Ba3Hf2VO9 (space group P-3m1, No. 164), neutral Hf self-interstitial (Hf_i), supercell size: 30 atoms, reference: pure elements by PBEsol (remark: doubtful) => formation energy E_f 5.3 eV